First-principles data

MgO (Fm-3m), Ga on Mg's site next to Sc on Mg's site, charge 0, atom: Sc with 6 O at 2.11 to 2.27 Å, part of the defect
functional: r²SCAN ΔSCF
remark: such values missed their lab check, which had only other elements
initial-state component of the Sc 2p XPS chemical shift, referenced to scandium substituting for magnesium in the +1 charge state: -0.69 eV